The reaction Ta-O-H* + ZnEt2 → Ta-O-ZnEt* + C2H6 (next cycle's ligand exchange; following O-H* + TaCl5 → O-TaCl4* + HCl and then O-TaCl4* + H2O → O-TaCl3(OH)* + HCl and then O-TaCl3(OH)* + H2O → O-TaCl2(OH)2* + HCl and then O-TaCl2(OH)2* + H2O → O-TaCl(OH)3* + HCl and then O-TaCl(OH)3* + H2O → O-Ta(OH)4* + HCl; the grafted Ta is bonded to one O and one OH of the surface) on α-cristobalite SiO2(101) slab with 4.9 single Si–OH groups per square nanometer of surface (1.63 nm² cell) was studied in r2SCAN+rVV10, where its length of the new Zn-O bond in the product equals 2.05 Å.